Computed values

A surface Zn atom (bonded to 3 O, and to Cl of the adsorbate; 1.7 Å below the adsorbate-free surface's top heavy atom) beside intact adsorbed MoO2Cl2 on bare non-crystalline InGaZnO4 (adsorbed at an areal density of 0.86/nm²) was studied in r2SCAN+rVV10 (remark: one small patch, and a learned potential made the glass; partly dissociated, with a bond stretched by over 18%; at best metastable, as a reacted form is lower), where its distance from Zn to its nearest bonded O neighbour equals 1.93 Å, its longest Zn–O bond equals 1.97 Å and its interatomic distance of the Zn-Cl bond (substrate to adsorbate) equals 2.34 Å.